{"formula": "GaAl3P4", "sg": "P-43m", "case": "Ir on Al's site, an ordered alloy", "xc": "HSE06", "remark": "a charge may not be stable", "lowest thermodynamically stable charge state [e]": -2}
{"formula": "lone W atom adsorbed on Pt(111) with both in-plane lattice constants expanded by 1.5%", "xc": "transition-state theory on RPBE with PBEsol's prefactor", "remark": "not checked against measurements", "k_hop per path along the easiest direction (T = 25 °C) [s⁻¹]": 34000, "k_hop per path along the easiest direction (T = 100 °C) [s⁻¹]": 1.4e+06, "k_hop per path along the easiest direction (T = 250 °C) [s⁻¹]": 1e+08, "k_hop per path along the easiest direction (T = 400 °C) [s⁻¹]": 1.1e+09}
{"formula": "fluorinated anatase TiO2(001), with 4.7 terminal F per nm²", "case": "recoil ejection of O from the surface, kick along the outward normal to the O atom, which has 3 O-Ti bonds to the surface and lies 1.90 Å below the highest atom, 1.28 nm² cell at 0 K", "xc": "r²SCAN", "mean length of its O–Ti bonds with the surface prior to the kick [angstrom]": 1.97, "pre-kick Bader charge of the kicked O [e]": -1.17, "mean partial charge from Bader analysis on the titanium attached to it before momentum transfer [e]": 2.28}
{"formula": "Si-H bond cleavage in SiH₂(GeH₃)-H, a SiGe cluster model, by aqueous acid hydrolysis with H₃O⁺", "case": "3 further explicit waters, etchant at 1 mol/L, direct path with no adduct", "xc": "LC-ωPBE-D3(BJ)/SMD//B3LYP-D4", "remark": "this method missed its lab check; probably too high, as the hydronium must stay beside the bond", "ΔG(separated reactants → reactant complex) at 25 °C [kJ/mol]": 31.2, "G(TS) − ΣG(isolated reactants) at 25 °C for Si–O formation and Si–H scission with transfer of 3 H [kJ/mol]": 133.5, "Gibbs free energy of the product complex relative to the separated reactants at 25 °C [kJ/mol]": -8.8}
{"formula": "a-GaZnO (Ga:Zn = 5:1)", "case": "12 O atoms (those within 4 Å of the defect) at an O vacancy (charge 0; the missing O was bonded to 3 Ga; nearest metals Ga at 1.5 Å, Ga at 1.5 Å, Ga at 2.4 Å, Ga at 2.9 Å and Ga at 3.3 Å)", "xc": "r²SCAN", "remark": "not checked against measurements; a learned potential made the glass", "mean O 1s binding energy shift in the initial-state approximation, relative to the same atoms without the defect [eV]": -0.04}
{"formula": "amorphous In2O3", "case": "In atom (bonded to 5 O; 2.57 Å from the defect) at interstitial H (charge +1; as a hydroxyl; nearest metals In at 2.4 Å, In at 2.6 Å, In at 2.7 Å, In at 2.9 Å and In at 3.0 Å)", "xc": "r²SCAN", "remark": "such values missed their lab check, which had only other elements; a learned potential made the glass", "¹¹⁵In quadrupolar coupling constant C_Q [MHz]": -239, "quadrupolar asymmetry parameter ηQ": 0.39}
{"formula": "(110) facet of MgF₂", "case": "reaction Mg* + 2 F* + THF(g) → Mg vacancy + MgF2(THF)(g) at a top Mg atom (originally bonded to 5 F), 1.58 nm² cell", "xc": "ωB97M-V//r2SCAN+rVV10", "remark": "not checked against measurements", "overall reaction energy, normalized per atom removed [eV]": 4.66}
{"formula": "amorphous In-Ga-Zn oxide (In:Ga:Zn = 2:1:3)", "case": "O atom (bonded to 1 In, 1 Ga and 2 Zn; 3.38 Å from the defect) at interstitial H (charge -1; as a hydroxyl; nearest metals Zn at 2.3 Å, In at 2.5 Å, Zn at 2.6 Å, In at 2.8 Å and In at 2.8 Å)", "xc": "r²SCAN", "remark": "such values missed their lab check; a learned potential made the glass; it may ionize in a larger cell; metals trap two of the electrons, and in HSE06 such forms are almost never as stable as charge +1", "¹⁷O quadrupolar coupling constant C_Q [MHz]": 1.29, "quadrupolar asymmetry parameter ηQ": 0.77}
{"formula": "wurtzite AlN", "sg": "P63mc", "case": "B on Al's site next to interstitial N, charge -1, Cs symmetry", "xc": "RPBE at r2SCAN's lattice", "smallest bond length r(N–B) at the defect centre [angstrom]": 1.477}
{"formula": "entrance-channel complex of the gas-phase Hf(NH₂)Cl₃ + NH₃ → Hf(NH₂)₂Cl₂ + HCl protolysis", "case": "singlet", "xc": "ωB97X-D3(BJ)", "length of the Hf–Cl bond that is cleaved in the reaction [angstrom]": 2.38, "Mayer bond order (MBO) of the Hf–Cl bond cleaved during the reaction": 1.02, "length of the H–N bond that is cleaved in the reaction [angstrom]": 1.02, "Mayer bond order (MBO) of the H–N bond cleaved during the reaction": 0.97, "separation of the hafnium and nitrogen atoms between which the reaction forms a bond [angstrom]": 2.40, "Mayer bond order for the hafnium–nitrogen bond established in the course of the reaction": 0.36}
{"formula": "(0001)-oriented α-Al₂O₃ with a hydroxylated surface, 15.3 bridge-bonded OH per nm²", "case": "reaction O-H* + (O)2ZrCl2* → (O)3ZrCl* + HCl (later ligand exchange; following O-H* + ZrCl4 → O-ZrCl3* + HCl and then O-H* + O-ZrCl3* → (O)2ZrCl2* + HCl; the grafted Zr is bonded to two O and one OH of the surface), 1.37 nm² cell", "xc": "HSE06-D3(BJ)//r2SCAN+rVV10", "remark": "not checked against measurements; other bonds change too", "reaction energy with products at infinite separation [eV]": 1.57}
{"formula": "orthorhombic rhodium silicide", "sg": "Pnma", "case": "Co dopant on a Si site", "xc": "r²SCAN", "net Bader charge of cobalt [e]": 0.37, "local magnetic moment on Co [Bohr magnetons]": 2.16, "relaxation volume ΔV_rel [Å^3]": 0.7, "shortest cobalt-rhodium distance [angstrom]": 2.49, "shortest cobalt-silicon distance [angstrom]": 2.49}